Simulation summary

bare Cu(111) surface, reaction [C3H2N2]H* + HfCl4 → [C3H2N2]HfCl3* + HCl at a full inhibitor layer of imidazole (bound by imidazole → C3H3N2* + ½ H2; 6.1 per nm²), less one molecule per cell,, 1.48 nm² surface unit cell by optB88-vdW//r2SCAN+rVV10 (remark: not checked against measurements) → transition-state level, with the zero of energy at the separated reactants 0.87 eV, activation barrier relative to the adsorbed state 1.81 eV, reaction energy to the fully separated products, referenced to the separated reactants 1.04 eV
Si0.5Ge0.5(100)-(2×1), with one H on each dimer atom, reaction MoCl5 → MoCl4* + Cl* (opening one of the surface's Si-Ge bonds), 1.22 nm² cell, gas at 10 Pa by transition-state theory on optB88-vdW//r2SCAN+rVV10 (remark: r2SCAN+rVV10 missed its lab check on sticking probabilities; a higher saddle may lie on the way; its electronic state is in doubt; one random arrangement of the alloy; other bonds change too; the product can fall back, so it assumes a further step that takes 1 s; with estimated vibrations) → log10 of the net rate per site in s⁻¹ at 150 °C, ignoring competing reactions -1.1, log10 of the net rate per site in s⁻¹ at 250 °C, ignoring competing reactions -1.9, log10 of the net rate per site in s⁻¹ at 350 °C, ignoring competing reactions -3.7, log10 of the net rate per site in s⁻¹ at 450 °C, ignoring competing reactions -5.0
W(110), with half a layer of O in threefold hollows (2×1), reaction MoO2Cl2 → MoO2Cl* + Cl* at a full inhibitor layer of aniline (bound by aniline → C6H6N* + ½ H2; 3.5 per nm²), less one molecule per cell,, 1.70 nm² cell, gas at 10 Pa by transition-state theory on optB88-vdW//r2SCAN+rVV10 (remark: not checked against measurements; an unconfirmed saddle; with estimated vibrations) → log10(k/s⁻¹) from the adsorbed state at 400 °C 8.8
amorphous MoO3 with 4.1 OH per nm² (a model of molybdenum's native oxide), reaction RuCp2 → Ru(C5H5)* + C5H5* (RuCp2 = bis(cyclopentadienyl)ruthenium), 1.46 nm² cell by r2SCAN+rVV10 (remark: one patch of a glass that a learned potential made; the saddle covers only part of the step) → Ru–O separation at the saddle point for the bond that forms 2.11 Å, C–Mo separation at the saddle point for the bond that forms 2.36 Å, Ru-C interatomic distance at the TS geometry (min. of 5 bonds broken in the reaction) 2.83 Å, longest ruthenium–carbon distance in the transition state among the 5 such bonds broken in the reaction 3.97 Å, TS imaginary frequency (lower bound) 58 cm⁻¹
bare cubic TaN(100), distorted versus amorphous SiO2 with 4.1 OH per nm², initial uptake of Hf(NO3)4 with no inhibitor, gas-phase precursor at a pressure of 10 Pa by transition-state theory on r2SCAN+rVV10 (no better than guessing on published processes) (remark: this method missed its lab check on sticking probabilities; first steps on ideal surfaces, not a film's selectivity; one patch of a glass that a learned potential made; the slab has a lower form; this approach missed its lab check on selectivity; uptake on TaN(100) may be too high) → log₁₀ of the uptake selectivity ratio, TaN(100) over SiO2, at 250 °C 2.6, log₁₀ of the uptake selectivity ratio, TaN(100) over SiO2, at 350 °C 3.2
amorphous WO3 with an OH density of 4.1 nm⁻², as a model of native W oxide, tetrakis(dimethylamido)hafnium adsorbed on a full inhibitor layer of butylphosphonic acid (bound by BuPO3H2 + OH* → PC4H10O3* + H2O; 1.4 per nm²), 1.46 nm² surface unit cell by transition-state theory on rev-vdW-DF2//r2SCAN+rVV10 (remark: not checked against measurements; one patch of a glass that a learned potential made; with estimated vibrations) → log10(k_des/s⁻¹) for molecular desorption at 150 °C 10.9
a-Si3N4 with an areal density of 4.3 per nm² for NH2 and 4.3 per nm² for NH, reaction N-H* + Hf(NMe2)4 → N-Hf(NMe2)3* + HNMe2 (Hf(NMe2)4 = tetrakis(dimethylamido)hafnium) at a full inhibitor layer of benzoic acid (bound by PhCOOH + NH2* → C7H5O2* + NH3; 4.3 per nm²), less one molecule per cell,, 1.16 nm² periodic slab, gas held at 10 Pa by transition-state theory on optB88-vdW//r2SCAN+rVV10 (remark: not checked against measurements; a higher saddle may lie on the way; its edge-sharing tetrahedra may be unusually reactive; one patch of a glass that a learned potential made; the slab has a lower form; with estimated vibrations) → log10 of the net rate per site in s⁻¹ at 150 °C, ignoring competing reactions -41.8, log10 of the net rate per site in s⁻¹ at 250 °C, ignoring competing reactions -35.1, log10 of the net rate per site in s⁻¹ at 350 °C, ignoring competing reactions -30.5
amorphous HfO2 with 6.7 OH/nm², HfCl4 adsorbed on a full inhibitor layer of 1,2-ethanedithiol (bound by ethanedithiol + OH* → C2H5S2* + H2O; 3.3 per nm²), less one molecule per cell,, 1.19 nm² surface unit cell by HSE06-D3(BJ)//r2SCAN+rVV10 (remark: not checked against measurements; one patch of a glass that a learned potential made) → energy of molecular adsorption, with negative values meaning bound -1.54 eV
clean TiN(100), reaction RuCpEt(CO)2 → Ru(C5H5)Et(CO)* + CO* (RuCpEt(CO)2 = dicarbonyl(cyclopentadienyl)(ethyl)ruthenium) at a full inhibitor layer of aniline (bound by aniline → C6H6N* + ½ H2; 4.5 per nm²), less one molecule per cell,, 1.78 nm² surface unit cell by rev-vdW-DF2//r2SCAN+rVV10 (remark: not checked against measurements) → ΔE_r for forming the adsorbed products from the non-interacting reactants 1.05 eV
Cl-terminated Si(100)-(2×1), one Cl per surface dimer atom, bis(ethylbenzene)molybdenum adsorbed, 1.18 nm² surface unit cell by r2SCAN+rVV10 (remark: not checked against measurements; a structure isn't fully relaxed; an electron probably moves on adsorption) → energy of molecular adsorption, with negative values meaning bound -1.15 eV
bare Ru(0001), reaction C8H20NSi* → CH2* + C7H18NSi* at a full inhibitor layer of butyl(dimethylamino)dimethylsilane (bound by SiMe2(nBu)(NMe2) → SiC8H20N* + ½ H2; 1.9 per nm²), 1.57 nm² cell by rev-vdW-DF2//r2SCAN+rVV10 (remark: r2SCAN+rVV10 missed its lab check on layers' densities and losses) → E_a 0.26 eV
α-cristobalite SiO2(101) with 4.9 NH2 per nm², MoOCl4 adsorbed, 1.63 nm² cell by transition-state theory on HSE06-D3(BJ)//r2SCAN+rVV10 (remark: not checked against measurements; the slab has a lower form; the surface is metastable, as it has a lower form) → k_B T² d ln k_des/dT for molecular desorption at 250 °C 1.25 eV, log10(k_des/s⁻¹) for molecular desorption at 150 °C 2.8, log10(k_des/s⁻¹) for molecular desorption at 250 °C 5.6, log10(k_des/s⁻¹) for molecular desorption at 350 °C 7.5, log10(k_des/s⁻¹) for molecular desorption at 450 °C 8.9
clean WC(0001) (W-terminated), reaction HfCp(NMe2)3 → C11H22HfN3* + H* (by C-H scission; HfCp(NMe2)3 = (cyclopentadienyl)tris(dimethylamido)hafnium), 0.88 nm² periodic slab, gas held at 10 Pa by transition-state theory on optB88-vdW//r2SCAN+rVV10 (remark: r2SCAN+rVV10 missed its lab check on sticking probabilities; crowded by its periodic images) → log10 of the net rate per site in s⁻¹ at 150 °C, ignoring competing reactions 4.1, log10 of the net rate per site in s⁻¹ at 250 °C, ignoring competing reactions 4.1, log10 of the net rate per site in s⁻¹ at 350 °C, ignoring competing reactions 4.0, log10 of the net rate per site in s⁻¹ at 450 °C, ignoring competing reactions 4.0
clean NiAl(110), tricarbonyl(2,3-dimethylbutadiene)ruthenium adsorbed, 0.92 nm² periodic slab, gas held at 10 Pa by transition-state theory on r2SCAN+rVV10 (remark: not checked against measurements; the adsorbed molecule has a nearly broken bond) → log10 of the equilibrium fractional coverage of the molecular (non-dissociated) precursor state at 250 °C, ignoring its reactions -0.4
bare Pt(111) surface, reaction Ru(tmm)(CO)3 → Ru(tmm)(CO)2* + CO* (Ru(tmm)(CO)3 = tricarbonyl(trimethylenemethane)ruthenium) at a full inhibitor layer of 3-hexyne (bound by hexyne → C6H9* + ½ H2; 3.0 per nm²), less one molecule per cell,, 1.67 nm² periodic slab, gas held at 10 Pa by transition-state theory on optB88-vdW//r2SCAN+rVV10 (remark: not checked against measurements; from a constrained structure, not a true saddle; the top may be a constrained point on the way into the layer; with estimated vibrations) → log10 of the back-reaction rate constant in s⁻¹ at 250 °C 5.7, log10 of the site-normalized forward reaction rate in s⁻¹ at 250 °C, treating the reaction as irreversible 1.1
bare Ru(0001) versus α-cristobalite SiO2(101) with 4.9 single silanols per nm², initial uptake of (1-ethyl-1,4-cyclohexadiene)(ethylbenzene)ruthenium with no inhibitor, precursor at 10 Pa by transition-state theory on r2SCAN+rVV10 (no better than guessing on published processes) (remark: this method missed its lab check on sticking probabilities; first steps on ideal surfaces, not a film's selectivity; the limits are for a further step that takes 1 s or no time; this approach missed its lab check on selectivity; uptake on Ru(0001) may be too high; uptake on hydroxylated cristobalite is rough) → lower limit of log10 of the uptake rate on Ru(0001) over that on hydroxylated cristobalite (150 °C) 7.5, lower limit of log10 of the uptake rate on Ru(0001) over that on hydroxylated cristobalite (250 °C) 7.3, lower limit of log10 of the uptake rate on Ru(0001) over that on hydroxylated cristobalite (350 °C) 7.1, upper limit of log10 of the uptake rate on Ru(0001) over that on hydroxylated cristobalite (150 °C) 14.1, upper limit of log10 of the uptake rate on Ru(0001) over that on hydroxylated cristobalite (250 °C) 14.9, upper limit of log10 of the uptake rate on Ru(0001) over that on hydroxylated cristobalite (350 °C) 13.4